Calculated properties

At the rev-vdW-DF2 level, Cl at a subsurface interstitial site of Ta(110) (1.6 Cl atoms/nm², most stable site 2.15 to 4.3 Å deep) shows a vibrational frequency of Cl in the fixed host (lowest of three modes) of 309 cm⁻¹, a vibrational frequency of Cl in the fixed host (middle of three modes) of 315 cm⁻¹ and a vibrational frequency of Cl in the fixed host (highest of three modes) of 503 cm⁻¹. According to HSE06, a substitutional palladium impurity at the gallium site (PdGa) in CuAu-I ordered In0.5Ga0.5As (P-4m2) (net spin 1 μB at charge 0 and 0 μB at charge -1) (remark: such values missed their lab check) has an emission width at 0 K (electron capture at charge 0) of 0.08 eV and an emission width at 0 K (hole capture at charge -1) of 0.09 eV. According to harmonic transition-state theory on r2SCAN+rVV10//rev-vdW-DF2, the reaction Mo(N(CH3)2)4* + H* → Mo(N(CH3)2)3* + HN(CH3)2* on Mo/Si-terminated tetragonal MoSi2(110) (remark: the same calculation in rev-vdW-DF2 missed its lab check on barriers; the saddle is only one stage's, and another may be higher; DFT didn't follow the whole path) has a log10 of the forward rate constant in s⁻¹ (200 °C, per site at unit coverages) of -0.8, a log10 of the forward rate constant in s⁻¹ (300 °C, per site at unit coverages) of 1.6, a log10 of the forward rate constant in s⁻¹ (400 °C, per site at unit coverages) of 3.3 and a log10 of the backward rate constant in s⁻¹ (300 °C, per site at unit coverages) of -6.1. According to r2SCAN molecular dynamics, the recoil ejection of MgF from the surface of clean MgO(100) after replacing O with 2 F at 8.5 nm⁻² (kick along the outward normal to the group MgF as a whole with ligands that it shared with its neighbours, which has 3 Mg-F, 1 Mg-O and 1 F-Mg bonds to the surface and whose Mg is outermost, 1.41 nm² cell at 0 K, one trajectory after a recoil of 9.7 eV) has a gain in potential energy (at 8.3 fs) of 1.20 eV, a gain in potential energy (at 17.18 fs) of 2.81 eV, a gain in potential energy (at 26.19 fs) of 3.86 eV, a gain in potential energy (at 37.92 fs) of 4.48 eV, a gain in potential energy (at 53.57 fs) of 4.52 eV and a gain in potential energy (at 74.62 fs) of 5.45 eV. According to r2SCAN + harmonic transition-state theory, S_i migration in hexagonal tantalum disilicide (P6222) (at rest S takes a site of Si and pushes that atom out, in the fastest direction, along [001]) (remark: not checked against measurements; one saddle of the network is mostly a move of host atoms, with an assumed prefactor; most of the impurity would be trapped at vacancies, so a measured diffusivity would be lower; reaching this path from the most stable site may cost more) has a log10 of the diffusivity in m²/s (100 °C) of -17.1, a log10 of the diffusivity in m²/s (400 °C) of -12.6, a log10 of the diffusivity in m²/s (800 °C) of -10.6, an activation energy of diffusion (Arrhenius slope at 400 °C) of 0.73 eV and a log10 of the diffusion prefactor D0 in m²/s (400 °C) of -7.2. At the PBE0-D3(BJ)//ωB97X-D3(BJ) level, the gas-phase ion-pair formation e⁻ + CoCp(CO)(thf) → Co(CO)(thf)⁺ + Cp⁻ + e⁻ (thf: tetrahydrofuran) (remark: not checked against measurements; the double hybrid and the other functionals disagree; a ground state's spin is unsure) shows a thermochemical threshold energy at 0 K of 6.84 eV. At the HSE06 ΔSCF on r2SCAN+rVV10 geometries level, a surface Hf atom (bonded to 6 O and H; 1.1 Å below the adsorbate-free surface's top heavy atom) beside reacted B2H6 (rearranged) on hydroxylated monoclinic HfO2(001), with 7.6 bridging OH per nm² (coverage 0.95 per nm²) (remark: its lab check passed, but had no case like this; other products may be lower; less sure for a transition metal in a compound) shows a core-level Hf 4f7/2 binding-energy shift (relative to the substrate's own line) of 0.29 eV. According to HSE06 on r2SCAN geometries, an O atom (bonded to 3 In; to 4 In without the defect; 2.21 Å from the defect) at an O vacancy (charge +2; the missing O was bonded to 1 In, 1 Ga and 1 Zn; nearest metals In at 2.1 Å, Ga at 2.1 Å, Zn at 2.4 Å, In at 3.2 Å and Ga at 3.3 Å) in amorphous In-Ga-Zn-O (In:Ga:Zn = 3:1:1) (remark: such values missed their lab check; a learned potential made the glass) has a quadrupole coupling C_Q of ¹⁷O of 5.70 MHz. According to DD-PBE0 on HSE06 geometries, a substitutional magnesium impurity at the zirconium site neighboring a substitutional germanium impurity at the zirconium site (MgZr–GeZr) in monoclinic zirconia (P21/c) (charge -1, spin 1/2, about C1 symmetry, nucleus: Zr with 7 O at 2.05 to 2.31 Å, 3.64 Å from the atom with the most spin) (remark: this charge is never the stable one) has a quadrupole coupling eQVzz/h of ⁹¹Zr of -30.5 MHz and a net spin on the atom (in its Voronoi cell) of 0.000 electrons. According to transition-state theory on RPBE with r2SCAN+rVV10's prefactor, an isolated Ni adatom on Al(111) under 1.5% biaxial tensile strain (remark: not checked against measurements; only a scale, as the barrier is under 3 kT) has a rate per path of hopping in the easiest direction (100 °C) of 2.3e+11 s⁻¹, a rate per path of hopping in the easiest direction (250 °C) of 5e+11 s⁻¹ and a rate per path of hopping in the easiest direction (400 °C) of 7.6e+11 s⁻¹. According to RPBE//rev-vdW-DF2, the reaction Mo(C6H6)2* + O* → Mo(cyclo[CCHCHCHCHCH])(C6H6)* + OH* on Mo(110) precovered with 9.1 O per nm² (1.75 nm² cell) (remark: the barrier may be far too high, as the path may not begin at the reactant's lowest pose) has an activation barrier from the separately adsorbed reactants of 1.56 eV. At the optB88-vdW//rev-vdW-DF2 level, CH3 adsorbed on Al-terminated RuAl(100) precovered with 1.9 tmm per nm² (1.07 nm² cell, tmm: trimethylenemethane) (remark: the same calculation in rev-vdW-DF2 missed its lab check on clean surfaces) shows an adsorption energy (negative if bound) of -2.45 eV and a change in adsorption energy from the clean surface (positive if weaker) of -0.07 eV. According to RPBE//r2SCAN+rVV10, the reaction 1/2 O2(g) → O(surface) on diamond(100)-(2×1), with one H on each dimer atom, after adsorbing 1.0 O per nm² (1.01 nm² cell) (remark: r2SCAN+rVV10 missed its lab check on metals; a rebuilt layer, which a real surface needn't reach) has a mean reaction energy (from zero up to this coverage) of -1.10 eV. According to r2SCAN+rVV10, an unsupported slab model of β-Ga2O3(010) built from 10 cation layers of the C2/m crystal (indexed on a 12.2 × 3.0 × 5.8 Å cell, with 3 × (O added as a peroxide) on each face per 69 Å² cell) (remark: not checked against measurements) has a mean cation Bader charge in cation layer 1 (counted from the surface, mean of both faces) of 1.89 e, a mean cation Bader charge in cation layer 2 (counted from the surface, mean of both faces) of 1.94 e, a mean cation Bader charge in cation layer 3 (counted from the surface, mean of both faces) of 1.96 e, a mean cation Bader charge in cation layer 4 (counted from the surface, mean of both faces) of 1.96 e and a mean cation Bader charge in cation layer 5 (counted from the surface, mean of both faces) of 1.96 e. According to ωB97X-D3(BJ), gaseous AsMe2(OiPr) (name: isopropoxydimethylarsine) has a As-C distance (center to ligand) of 1.945 Å, a As-O distance of 1.801 Å, a C-As-C angle of 96 degrees, a smallest C-As-O angle of 95 degrees and a largest C-As-O angle of 98 degrees. According to LAK on r2SCAN geometries, a Zn atom (bonded to 4 O; to 5 O without the defect; 2.62 Å from the defect) at interstitial H (charge -1; as H on metal; nearest metals Zn at 1.6 Å, In at 2.0 Å, Zn at 2.4 Å, Zn at 2.6 Å and Zn at 3.2 Å) in amorphous In-Ga-Zn-O (In:Ga:Zn = 5:1:6) (remark: such values missed their lab check; a learned potential made the glass; usually not the lowest form at this charge; includes a lasting rearrangement of the glass) has a quadrupole coupling C_Q of ⁶⁷Zn of 15.0 MHz.